Within PBE0-D3(BJ), the gas-phase reaction Ge2H6 → GeH(GeH3) + H2 (remark: not checked against measurements) is found to have a reaction enthalpy at 298 K of 165.3 kJ/mol and a reaction entropy at 298 K and 1 bar of 142 J/(mol K).